Computed values

r2SCAN run on a-InGaZnO4 (low density, 5.53 g/cc), O atom (bonded to 3 In and 1 Zn; 3.71 Å from the defect) at an O vacancy (charge +2; the missing O was bonded to 2 Ga and 3 Zn; nearest metals Zn at 2.1 Å, Ga at 2.2 Å, Zn at 2.4 Å, Zn at 2.4 Å and Ga at 2.8 Å) (remark: such values missed their lab check; a learned potential made the glass; includes a lasting rearrangement of the glass; the sign means little, as η is near 1) finished: NQCC C_Q for ¹⁷O = 3.28 MHz, asymmetry ηQ of the quadrupole coupling tensor = 0.92